According to LAK, a sheet of PbO (space group Pnma) (2 layers) has a hole mass (harmonic mean over directions) of 2.550 m_e.

According to PBEsol+DMFT, the (10-10) face of MnCuGa (space group P-62m, No. 189) (t_film = 8.1 Å) has a largest lasting moment of a d shell in the paramagnet of 3.731 μB and a largest instantaneous moment of a d shell of 3.832 μB.

According to r2SCAN+D3(BJ), an As-for-Se substitution (As(Se)) (site 2 of 3) in PdNb2Se6 (space group C2/m, No. 12) (1 in every 30 substituted) has a density of states within about 0.4 eV of the Fermi level of 0.219 states/eV per atom.

According to HSEsol, CdGe2O5 (space group P-1, No. 2) has a calculated band gap of 3.49 eV.

At the DFT-PBEsol level, CoGe2 (space group C2/m) shows a volume of 14.1 Å³/atom.

At the DFT-HSE06 level, In2Al3Sb5 (space group I-4m2, No. 119) shows a calculated smallest direct gap of 1.374 eV.

At the DFT-HSE06 level, the (010) surface of SrAuSbTe3 (space group P21/m) (11.0 Å film) shows an electron affinity of 3.71 eV.

At the PBEsol+U level, an I-for-S substitution (I(S)) (site 4 of 4) in 8H-ZnS (with 12.5% iodine) (remark: doubtful: the moment doesn't fit the electron count, so bands are partly filled on this k-mesh) shows a net spin moment of the cell of 0.619 μB and a largest spin moment on one atom of 0.141 μB.